Calculated properties

crystal	symmetry	case	theory	remark	result
beta-silicon nitride	-	defect pair of Si-site Ti and a H interstitial defect (Ti_Si–H_i), charge 0, Cs symmetry, local vibrational mode: the 2nd highest of 3, a bend or wag of H across its bond to N	DFT (r2SCAN)	may lie within the host's longitudinal optical band	KE(defect H)/KE(mode) 0.68; squared amplitude of the normalised mass-weighted eigenvector on one N atom at a distance of 1.03 Å from the defect H 0.14; mode KE fraction on one nearby Si 0.02; angle between the c axis and the displacement of the defect H atom 1 deg
m-hafnium oxide	-	defect pair of Hf-site Al and a H interstitial defect (Al_Hf–H_i), charge 0, C1 symmetry, local vibrational mode: the highest of 2, mainly a stretch of O-H	DFT (r2SCAN)	-	KE(defect H)/KE(mode) 0.94; squared amplitude of the normalised mass-weighted eigenvector on one O atom at a distance of 0.97 Å from the defect H 0.06
α-alumina	R-3c	defect pair of Al-site Si and a H interstitial defect (Si_Al–H_i), charge 0, C1 symmetry, local vibrational mode: the 3rd highest of 3, a bend or wag of H across its bond to Si	DFT (r2SCAN)	the structure may be metastable in r2SCAN	KE(defect H)/KE(mode) 0.85; squared amplitude of the normalised mass-weighted eigenvector on one O atom at a distance of 1.81 Å from the defect Si 0.06; KE(defect Si)/KE(mode) 0.02; angle between the c axis and the displacement of the defect H atom 65 deg
monoclinic ZrO2	P21/c	C on O's site next to interstitial H, charge +1, at a 3-fold site of O, C1 symmetry, local vibrational mode: the highest of 3, mainly a stretch of C-H	DFT (r2SCAN)	-	KE(defect H)/KE(mode) 0.93; KE(defect C)/KE(mode) 0.07
zinc-blende InP	F-43m	N on P's site, charge 0, Td symmetry, local vibrational mode: the only one, 3-fold degenerate	DFT (r2SCAN)	-	KE(defect N)/KE(mode) 0.94
4H-silicon carbide	P6_3mc	defect pair of a Si-on-C antisite and a C vacancy defect (SiC–VC), 4H polytype, charge 0, C1 symmetry, local vibrational mode: the 2nd highest of 2, in a phonon gap	DFT (r2SCAN)	-	KE(defect Si)/KE(mode) 0.44; fractional contribution to the mode's kinetic energy from one Si neighbor 2.17 Å from the defect Si (top contributor of 2 such neighbors) 0.20; fractional contribution to the mode kinetic energy from one Si neighbor 2.21 Å from the defect's Si 0.14; kinetic energy distribution (KED) fraction of the mode for Si at 2.17 Å from the defect Si (lower-share atom of 2) 0.09; angle between the c axis and the displacement of the defect Si atom 68 deg
alpha-quartz silica	P3_221	defect pair of Si-site C and O-site F (CSi–FO), charge -1, C1 symmetry, local vibrational mode: the 3rd highest of 3, in a phonon gap	DFT (r2SCAN)	-	squared amplitude of the normalised mass-weighted eigenvector on one O atom at a distance of 1.46 Å from the defect C 0.38; KE(defect C)/KE(mode) 0.25; mode KE fraction on one nearby Si 0.22; squared amplitude of the normalised mass-weighted eigenvector on one O atom at a distance of 1.42 Å from the defect C 0.03; squared amplitude of the normalised mass-weighted eigenvector on one O atom at a distance of 1.40 Å from the defect C 0.02; angle between the c axis and the displacement of the defect C atom 51 deg
wurtzite ZnO	P63mc	N on O's site next to interstitial H, charge 0, Cs symmetry, local vibrational mode: the highest of 3, mainly a stretch of N-H	DFT (r2SCAN)	-	KE(defect H)/KE(mode) 0.93; KE(defect N)/KE(mode) 0.07; angle between the c axis and the displacement of the defect H atom 72 deg
β-gallium oxide	-	defect pair of O-site C and a H interstitial defect (C_O–H_i), charge +3, at a 3-fold site of O, C1 but nearly Cs symmetry, local vibrational mode: the 3rd highest of 5, a bend or wag of H across its bond to C	DFT (r2SCAN)	-	KE(defect H)/KE(mode) 0.94; KE(defect C)/KE(mode) 0.03; squared amplitude of the normalised mass-weighted eigenvector on one O atom at a distance of 1.45 Å from the defect C 0.02
diamond cubic Si	Fd-3m	interstitial Li next to interstitial O, charge +1, Cs symmetry, local vibrational mode: the 3rd highest of 4, mainly a stretch of O-Li	DFT (r2SCAN)	-	KE(defect Li)/KE(mode) 0.61; KE(defect O)/KE(mode) 0.22; mode KE fraction on one Si (2.49 Å from defect Li) 0.03; mode KE fraction on one Si (2.50 Å from defect Li) 0.03; kinetic energy fraction of the mode localized on the larger contributor of the 2 Si neighbors at 1.65 Å from the defect O 0.03; squared amplitude of the normalised mass-weighted eigenvector on a Si atom 1.65 Å from the defect O, smaller of 2 such values 0.02
molybdenite (molybdenum disulfide)	P6_3/mmc	defect pair of S-site C and a H interstitial defect (C_S–H_i), 2H polytype, at the measured lattice, charge -1, C3v symmetry, local vibrational mode: the 4th highest of 5, 2-fold degenerate	DFT (r2SCAN)	-	KE(defect C)/KE(mode) 0.80; KE(defect H)/KE(mode) 0.10; maximum kinetic energy distribution (KED) fraction among the 3 molybdenum atoms 2.12 Å from the defect's carbon 0.03; 2nd highest kinetic energy distribution (KED) fraction among the 3 molybdenum atoms 2.12 Å from the defect's carbon 0.03; squared amplitude of the normalised mass-weighted eigenvector on a Mo atom 2.12 Å from the defect C, 3rd largest of 3 such values 0.03
cubic yttrium oxide	-	defect pair of Y-site Al and Y-site Si (AlY–SiY), charge -1, C1 symmetry, local vibrational mode: the highest of 5 found about its light atoms	DFT (r2SCAN)	the structure may be metastable in r2SCAN	squared amplitude of the normalised mass-weighted eigenvector on one O atom at a distance of 1.73 Å from the defect Si 0.33; squared amplitude of the normalised mass-weighted eigenvector on one O atom at a distance of 1.79 Å from the defect Al 0.25; KE(defect Si)/KE(mode) 0.13; KE(defect Al)/KE(mode) 0.11; squared amplitude of the normalised mass-weighted eigenvector on one O atom at a distance of 1.82 Å from the defect Al 0.03; squared amplitude of the normalised mass-weighted eigenvector on one O atom at a distance of 1.80 Å from the defect Si 0.03